Computed values

Compound; Functional; Remark; Thermochemical threshold energy at 0 K [eV]
the gas-phase dissociative electron attachment e⁻ + Mo(NtBu)Me2 → Mo(NtBu)Me + CH3⁻; ωB97M-V//ωB97X-D3(BJ); not checked against measurements; 2.61